First-principles data

monoclinic PtY4AsS2 (P2/m, #10) was studied in r2SCAN, where its absorption of a small sphere in water (400 to 700 nm) equals 14 μm²/μm³ and its absorption of a small sphere in water (700 to 1350 nm) equals 15 μm²/μm³.

Within r2SCAN+U, Na5Li4Ti5O14 (P1) is found to have an energy above hull of 18 meV/atom and a density of 3.55 g/cm³.